Calculated properties

Crystal & Space group & System & Theory & Result \\
\hline
BaP$_{2}$Zr(11$\bar{2}$0) slab & R$\bar{3}$m & thickness t = 7.8 Å & r²SCAN+SOC & calculated minimum direct energy gap 0.592 eV \\
InGa2Al2Sb5 & Cm & - & HSE06 hybrid DFT & calculated VBM–CBM gap 1.14 eV \\